Crystal & Symmetry & System & Method & Remark & Result \\
\hline
ordered Zr$_{0.5}$Ti$_{2.5}$Fe$_{2}$Cu & I4/mmm & - & r²SCAN & - & reflectance R at λ = 589 nm 52.89 %; refractive index at 589 nm 3.952; imaginary refractive index (589 nm) 3.006; refractive index at 193 nm 0.885; imaginary refractive index (193 nm) 2.447 \\
ordered Sb$_{2}$Se$_{0.5}$Te$_{2.5}$ & P2/m & - & rev-vdW-DF2 & - & reflectance R at λ = 589 nm 75.00 %; refractive index at 589 nm 3.583; imaginary refractive index (589 nm) 6.028; refractive index at 193 nm 1.602; imaginary refractive index (193 nm) 1.353 \\
TiNH & P4/nmm & - & PBEsol & - & reflectance R at λ = 589 nm 45.16 %; refractive index at 589 nm 4.440; imaginary refractive index (589 nm) 1.671; refractive index at 193 nm 2.198; imaginary refractive index (193 nm) 2.115 \\
V$_{8}$Ga$_{2}$PbSi & I4/mmm & - & PBEsol & - & reflectance R at λ = 589 nm 55.28 %; refractive index at 589 nm 4.376; refractive index at 193 nm 1.607; imaginary refractive index (193 nm) 2.527 \\
ordered Cd$_{0.75}$Hg$_{0.25}$S & Pm$\bar{3}$m & - & r²SCAN & - & reflectance R at λ = 589 nm 27.93 %; refractive index at 589 nm 3.235; refractive index at 193 nm 1.469; imaginary refractive index (193 nm) 1.823 \\
D019 WCo3 & P63/mmc & - & PBEsol & - & reflectance R at λ = 589 nm 66.80 %; refractive index at 589 nm 5.470; imaginary refractive index (589 nm) 4.904; refractive index at 193 nm 1.005; imaginary refractive index (193 nm) 2.377 \\
Ag5Sn & C2/m & - & r²SCAN & - & reflectance R at λ = 589 nm 74.07 %; refractive index at 589 nm 1.590; imaginary refractive index (589 nm) 4.221; imaginary refractive index (193 nm) 1.429 \\
Zr3Ir2PdAl3 & P-62m & - & TM & - & reflectance R at λ = 589 nm 59.27 %; refractive index at 589 nm 3.775; imaginary refractive index (589 nm) 3.778; refractive index at 193 nm 1.274; imaginary refractive index (193 nm) 2.142 \\
Mg3CuAl3Ge2 & P-62m & - & PBEsol & - & reflectance R at λ = 589 nm 69.37 %; refractive index at 589 nm 3.445; imaginary refractive index (589 nm) 5.023; refractive index at 193 nm 0.439; imaginary refractive index (193 nm) 2.205 \\
CuAlF$_{6}$ & R$\bar{3}$ & H$_{\mathrm{i}}^{×}$, 32-atom host supercell & PBEsol & - & reflectance R at λ = 589 nm 21.27 %; refractive index at 589 nm 1.913; imaginary refractive index (589 nm) 1.111; refractive index at 193 nm 1.305; imaginary refractive index (193 nm) 0.009 \\
Mg$_{2}$ZrAgAuGa$_{2}$ & P2/m & - & LAK & - & reflectance R at λ = 589 nm 44.03 %; refractive index at 589 nm 3.114; refractive index at 193 nm 0.932; imaginary refractive index (193 nm) 1.917 \\
Hf2ZrPt3Al3 & Amm2 & - & MS2 & doubtful: the cells may differ in a second way, such as a distortion that only some of them made, so their differences needn't come from the stated change & reflectance R at λ = 589 nm 54.31 %; refractive index at 589 nm 3.412; imaginary refractive index (589 nm) 3.225; refractive index at 193 nm 1.646; imaginary refractive index (193 nm) 2.280 \\
HfPtAl & P-62m & - & MS2 & doubtful: the cells may differ in a second way, such as a distortion that only some of them made, so their differences needn't come from the stated change & reflectance R at λ = 589 nm 58.88 %; refractive index at 589 nm 3.947; imaginary refractive index (589 nm) 3.731; refractive index at 193 nm 1.751; imaginary refractive index (193 nm) 2.268 \\
NaGaO$_{2}$ & I$\bar{4}$2d & Mg$_{\mathrm{Na}}$, 1 out of 8 & PBEsol & - & reflectance R at λ = 589 nm 3.720 %; refractive index at 589 nm 1.476; imaginary refractive index (589 nm) 0.035; refractive index at 193 nm 1.825; imaginary refractive index (193 nm) 0.327 \\
TiCoSi & P$\bar{6}$2m & Mg$_{\mathrm{Ti}}$, x_Mg = 16.7% & PBEsol & - & reflectance R at λ = 589 nm 54.58 %; refractive index at 589 nm 3.241; imaginary refractive index (589 nm) 3.249; refractive index at 193 nm 1.856; imaginary refractive index (193 nm) 2.057 \\
Cs$_{2}$NiBrCl$_{5}$ & I4mm & I$_{\mathrm{Cl}}$ (site 1 of 2), x_I = 5% & EV93 & doubtful & reflectance R at λ = 589 nm 6.834 %; refractive index at 589 nm 1.353 \\
VMoO$_{5}$ & P4/n & - & PBEsol & - & reflectance R at λ = 589 nm 12.56 %; refractive index at 589 nm 1.900; imaginary refractive index (589 nm) 0.530; refractive index at 193 nm 1.665; imaginary refractive index (193 nm) 1.128 \\
Ca$_{6}$PtO$_{8}$ & Fm$\bar{3}$m & V$_{\mathrm{O}}^{×}$ (6-fold site), 30-atom host supercell & r²SCAN & doubtful & reflectance R at λ = 589 nm 15.54 %; refractive index at 589 nm 2.294; imaginary refractive index (589 nm) 0.121; refractive index at 193 nm 1.235; imaginary refractive index (193 nm) 0.893 \\
Th3As4 & I-43d & Sn substituting for As, 1 in 16 & PBEsol & - & reflectance R at λ = 589 nm 50.12 %; imaginary refractive index (589 nm) 2.425; refractive index at 193 nm 1.533; imaginary refractive index (193 nm) 2.631 \\
Mn$_{3}$WO$_{6}$ & R$\bar{3}$ & Ta$_{\mathrm{W}}$ (site 1 of 2), 1 out of 4 & r²SCAN & not the ground state; doubtful: two programs disagree under PBEsol & reflectance R at λ = 589 nm 19.00 %; imaginary refractive index (589 nm) 0.915; imaginary refractive index (193 nm) 0.965 \\
Cu$_{3}$PS$_{4}$ & I$\bar{4}$2m & Si$_{\mathrm{P}}$, 1 out of 4 & PBEsol & - & reflectance R at λ = 589 nm 28.41 %; refractive index at 589 nm 3.170; imaginary refractive index (589 nm) 0.568; refractive index at 193 nm 2.320; imaginary refractive index (193 nm) 1.549 \\
La$_{2}$Pd$_{5}$Pt$_{3}$Al$_{6}$ & Pm & - & mBEEF & - & reflectance R at λ = 589 nm 59.29 %; refractive index at 589 nm 1.786; imaginary refractive index (589 nm) 3.128; refractive index at 193 nm 1.611; imaginary refractive index (193 nm) 1.619 \\
Ti$_{4}$NbVSi$_{4}$ & P4/m & - & r²SCAN & - & reflectance R at λ = 589 nm 51.20 %; refractive index at 589 nm 3.291; refractive index at 193 nm 2.159; imaginary refractive index (193 nm) 2.317 \\
NiCdF6 & R-3 & Zn substituting for Cd, 1 in 4 & PBEsol & doubtful: two programs disagree under PBEsol & reflectance R at λ = 589 nm 24.08 %; refractive index at 589 nm 2.424; imaginary refractive index (589 nm) 1.024 \\
SrCaCu2Cl8 & I422 & - & vdW-DF2 & - & reflectance R at λ = 589 nm 12.97 %; refractive index at 589 nm 1.985; imaginary refractive index (589 nm) 0.461; refractive index at 193 nm 2.436; imaginary refractive index (193 nm) 0.805 \\
Ni7AgAu4In4 & P-43m & - & PBEsol & - & reflectance R at λ = 589 nm 48.83 %; imaginary refractive index (589 nm) 2.681; imaginary refractive index (193 nm) 1.930 \\
PdPtNi3GeSi3 & Pm & - & vdW-DF2 & - & reflectance R at λ = 589 nm 59.26 %; refractive index at 589 nm 3.040; imaginary refractive index (589 nm) 3.678; refractive index at 193 nm 1.306; imaginary refractive index (193 nm) 2.248 \\
HfScAs & Pmm2 & - & r²SCAN & - & reflectance R at λ = 589 nm 45.84 %; refractive index at 589 nm 2.906; refractive index at 193 nm 1.991; imaginary refractive index (193 nm) 2.310 \\
ZnInAl$_{10}$ & C2/m & - & PBEsol & - & reflectance R at λ = 589 nm 91.11 %; refractive index at 589 nm 1.167; imaginary refractive index (589 nm) 6.917; refractive index at 193 nm 0.114; imaginary refractive index (193 nm) 2.170 \\
L12 AgCu$_{3}$ & Pm$\bar{3}$m & V$_{\mathrm{Ag}}^{×}$, 32-atom host supercell & r²SCAN & - & reflectance R at λ = 589 nm 67.53 %; refractive index at 589 nm 1.096; imaginary refractive index (589 nm) 3.018; refractive index at 193 nm 0.987; imaginary refractive index (193 nm) 1.413 \\
CoNiMn$_{2}$ & P4/mmm & - & r²SCAN & - & reflectance R at λ = 589 nm 47.88 %; refractive index at 589 nm 3.426; imaginary refractive index (589 nm) 2.589; refractive index at 193 nm 0.883; imaginary refractive index (193 nm) 1.878 \\
PtAuB2 & F222 & - & PBEsol & doubtful: two programs disagree under PBEsol & reflectance R at λ = 589 nm 39.85 %; refractive index at 193 nm 1.631 \\